Calculations on GaAl3As2Sb2 (Cm, monoclinic) with DFT-LDA yield a calculated band gap of 0.52 eV. Calculations on IrRhPt10 (C2/m, monoclinic) (+4.5% biaxial strain in the (001) plane, other dimensions held) with DFT-LDA yield a calculated band gap of 0.00 eV.